{"compound": "GaPOSe3", "space_group": "P1", "method": "r2SCAN shifted to the HSE06 gap", "onset of direct absorption at 1 per μm [eV]": 3.27, "calculated onset above band gap [eV]": 0.24, "onset of direct absorption at 10 per μm [eV]": 3.51, "direct absorption at 589 nm [per μm]": 0.00, "efficiency of an ideal solar cell 0.5 μm thick by direct absorption [%]": 2.4}